Computed values

optB88-vdW//r2SCAN+rVV10 predicts that MoCl5 adsorbed on a full inhibitor layer of methanethiol (bound by MeSH → CH3S* + ½ H2; 6.2 per nm²) on bare (100) face of TiN (1.78 nm² surface unit cell) (remark: not checked against measurements; it binds more strongly between the inhibitors; its electronic state is in doubt; the adsorbed precursor is ionized, so this holds only at about one per cell) has an E$_{ads}$ of the molecule (negative = bound) of -1.39 eV.

r2SCAN+rVV10 gives pentakis(dimethylamido)tantalum adsorbed on clean molybdenum (110) surface (1.12 nm² surface unit cell) (remark: the adsorbed molecule has a nearly broken bond) an E$_{ads}$ of the molecule (negative = bound) of -2.59 eV.

rev-vdW-DF2//r2SCAN+rVV10 predicts that tetrakis(ethylmethylamido)hafnium adsorbed on a full inhibitor layer of butanethiol (bound by BuSH → C4H9S* + ½ H2; 5.7 per nm²) on clean ruthenium (0001) surface (1.57 nm² surface unit cell) (remark: not checked against measurements) has an E$_{ads}$ of the molecule (negative = bound) of -0.58 eV.

rev-vdW-DF2//r2SCAN+rVV10 gives HfCl4 adsorbed on a full inhibitor layer of pivalic acid (bound by tBuCOOH + NH2* → C5H9O2* + NH3; 3.4 per nm²) on non-crystalline Si$_3$N$_4$ with 4.3 surface NH$_2$ and 4.3 surface NH per square nanometer (1.16 nm² surface unit cell) (remark: not checked against measurements; one patch of a glass that a learned potential made; the slab has a lower form) an E$_{ads}$ of the molecule (negative = bound) of -0.33 eV.

optB88-vdW//r2SCAN+rVV10 gives trichloro(propyl)silane adsorbed on a-Al$_2$O$_3$ (7.2 OH/nm²) (1.11 nm² surface unit cell) (remark: not checked against measurements; includes a surface proton's move; one patch of a glass that a learned potential made; the slab has a lower form) an E$_{ads}$ of the molecule (negative = bound) of -0.93 eV.

ωB97M-V//r2SCAN+rVV10 predicts that tricarbonyl(trimethylenemethane)ruthenium adsorbed on a full inhibitor layer of bis(dimethylamino)dimethylsilane (bound by SiMe2(NMe2)2 + H* → SiC4H12N* + C2H7N; 2.3 per nm²), less one molecule per cell, on hydroxylated monoclinic ZrO$_2$($\bar{1}$11) facet bearing 4.5 bridging OH groups per square nanometer (1.33 nm² surface unit cell) (remark: not checked against measurements) has an E$_{ads}$ of the molecule (negative = bound) of -1.08 eV.

ωB97M-V//r2SCAN+rVV10 predicts that H2 adsorbed on model SiOCH (amorphous SiO$_2$, methylated, Si-CH$_3$: 2.8/nm², OH: 1.4/nm²) after the step MoOF$_4$ + O-H* → O-MoOF$_3$* + HF (1.45 nm² surface unit cell) (remark: not checked against measurements; one patch of a glass that a learned potential made; the reference surface relaxed to a lower form; the slab may have a lower form) has an E$_{ads}$ of the molecule (negative = bound) of -0.11 eV.

optB88-vdW//r2SCAN+rVV10 gives Mo(C6H6)2 adsorbed on a full inhibitor layer of butanethiol (bound by BuSH → C4H9* + S* + ½ H2; 2.7 per nm²), less one molecule per cell, on bare W(110) (1.48 nm² cell) (remark: not checked against measurements; a structure isn't fully relaxed; the inhibitors move aside, over an unknown barrier) an E$_{ads}$ of the molecule (negative = bound) of -2.66 eV.

ωB97M-V//r2SCAN+rVV10 predicts that bis(ethylcyclopentadienyl)ruthenium adsorbed on a full inhibitor layer of butylphosphonic acid (bound by BuPO3H2 + OH* → PC4H10O3* + H2O; 4.7 per nm²), less one molecule per cell, on amorphous Ta2O5 with 4.7 OH per nm² (1.27 nm² cell) (remark: not checked against measurements; one patch of a glass that a learned potential made; the reference layer relaxed to a lower form; the slab has a lower form) has an E$_{ads}$ of the molecule (negative = bound) of -0.88 eV.

rev-vdW-DF2//r2SCAN+rVV10 predicts that HfCl4 adsorbed on a full inhibitor layer of 1,2,4-triazole (bound by triazole → C2H2N3* + ½ H2; 5.4 per nm²), less one molecule per cell, on bare Cu(111) (1.48 nm² cell) (remark: not checked against measurements; the inhibitors move aside, over an unknown barrier) has an E$_{ads}$ of the molecule (negative = bound) of -1.46 eV.

optB88-vdW//r2SCAN+rVV10 predicts that PH3 adsorbed on amorphous HfO2 with 6.7 OH per nm² (1.19 nm² cell) (remark: not checked against measurements; one patch of a glass that a learned potential made) has an E$_{ads}$ of the molecule (negative = bound) of -0.60 eV.

HSE06-D3(BJ)//r2SCAN+rVV10 gives (dimethylamino)trimethylsilane adsorbed on SiC (4H polytype, (0001) surface, one OH bound to each top Si) (0.98 nm² surface unit cell) (remark: not checked against measurements; on the hexagonally stacked one of this polytype's two terraces) an E$_{ads}$ of the molecule (negative = bound) of -0.63 eV.

HSE06-D3(BJ)//r2SCAN+rVV10 predicts that methylsilane adsorbed on (2×1)-reconstructed Si$_{0.5}$Ge$_{0.5}$(100) with each dimer atom capped by one H (1.22 nm² surface unit cell) (remark: not checked against measurements; one random arrangement of the alloy) has an E$_{ads}$ of the molecule (negative = bound) of -0.37 eV.

rev-vdW-DF2//r2SCAN+rVV10 gives SiH4 adsorbed on silicon (100) surface, 2×1 dimer reconstruction, with one chlorine atom on each dimer atom (1.18 nm² surface unit cell) (remark: not checked against measurements) an E$_{ads}$ of the molecule (negative = bound) of -0.13 eV.

ωB97M-V//r2SCAN+rVV10 predicts that tricarbonyl(trimethylenemethane)ruthenium adsorbed on a full inhibitor layer of (dimethylamino)trimethylsilane (bound by SiMe3(NMe2) + H* → SiC3H9* + C2H7N; 2.5 per nm²) on amorphous Si2N2O with 1.7 NH2, 3.4 OH and 3.4 NH per nm² (1.18 nm² cell) (remark: not checked against measurements; one patch of a glass that a learned potential made; the slab has a lower form) has an E$_{ads}$ of the molecule (negative = bound) of -0.56 eV.

rev-vdW-DF2//r2SCAN+rVV10 gives ethanol adsorbed on amorphous WO$_3$ slab with a surface OH density of 4.1 per nm², modeling the native oxide on tungsten (1.46 nm² surface unit cell) (remark: not checked against measurements; one patch of a glass that a learned potential made) an E$_{ads}$ of the molecule (negative = bound) of -0.89 eV.

optB88-vdW//r2SCAN+rVV10 gives (cyclopentadienyl)tris(dimethylamido)hafnium adsorbed on amorphous MoO$_3$ with 4.1 × 10¹⁴ OH/cm² (model of Mo native oxide) (1.46 nm² surface unit cell) (remark: not checked against measurements; an electron probably moves on adsorption; its electronic state is in doubt; one patch of a glass that a learned potential made) an E$_{ads}$ of the molecule (negative = bound) of -1.40 eV.

optB88-vdW//r2SCAN+rVV10 gives bis(ethylcyclopentadienyl)ruthenium adsorbed on a full inhibitor layer of (dimethylamino)trimethylsilane (bound by SiMe3(NMe2) + H* → SiC3H9* + C2H7N; 3.4 per nm²) on a-TiO$_2$ (4.1 OH/nm²) (1.46 nm² surface unit cell) (remark: not checked against measurements; one patch of a glass that a learned potential made) an E$_{ads}$ of the molecule (negative = bound) of -0.97 eV.

ωB97M-V//r2SCAN+rVV10 gives bis(ethylcyclopentadienyl)ruthenium adsorbed on amorphous InGaZnO4 with 6.9 OH per nm² (1.16 nm² cell) (remark: not checked against measurements; crowded by its periodic images; one patch of a glass that a learned potential made; the slab has a lower form) an E$_{ads}$ of the molecule (negative = bound) of -1.34 eV.

r2SCAN+rVV10 predicts that tetrakis(dimethylamido)hafnium adsorbed on a full inhibitor layer of aniline (bound by aniline → C6H6N* + H*; 4.5 per nm²), less one molecule per cell, on bare C54-TiSi2(001) (1.57 nm² cell) (remark: not checked against measurements; other bonds change too; the slab has a lower form) has an E$_{ads}$ of the molecule (negative = bound) of -0.91 eV.

HSE06-D3(BJ)//r2SCAN+rVV10 gives tricarbonyl(cycloheptatriene)molybdenum adsorbed on AlN(0001), with NH2 on three in four of the top Al atoms and NH3 on the rest (1.00 nm² cell) (remark: not checked against measurements; the polar slab has an unscreened field) an E$_{ads}$ of the molecule (negative = bound) of -0.74 eV.

rev-vdW-DF2//r2SCAN+rVV10 gives butanethiol adsorbed on (0001) surface of wurtzite CoO bearing 5.7 bridging OH groups per square nanometre, representing cobalt native oxide (1.40 nm² surface unit cell) (remark: not checked against measurements; includes a rearrangement of the surface; this method nearly closes the oxide's gap) an E$_{ads}$ of the molecule (negative = bound) of -1.09 eV.